DFT results

vanadium disulfide (VS2) [Pbcn, orthorhombic]
functional: DFT (LDA)
remark: doubtful: it includes the strain energy of another functional's geometry
structural energy difference relative to the P42/mnm form: -66.46 meV per atom

Ta [Fm-3m]
functional: MACE-MPA-0 (machine-learned potential)
structural energy difference relative to the P42/mnm form: 224.9 meV per atom

nickel bromide (NiBr2) [P-3m1, trigonal], initial symmetry C2/m
functional: LDA (VWN)
remark: doubtful: it includes the strain energy of another functional's geometry
structural energy difference relative to the P42/mnm form: 0.550 meV per atom

zinc blende ZnO
functional: DFT (LDA)
remark: doubtful: it includes the strain energy of another functional's geometry
structural energy difference relative to the P42/mnm form: -30.76 meV per atom

chromium(II) bromide (CrBr2) [P-3m1, trigonal]
functional: LDA (VWN)
remark: doubtful: it includes the strain energy of another functional's geometry
structural energy difference relative to the P42/mnm form: 26.96 meV per atom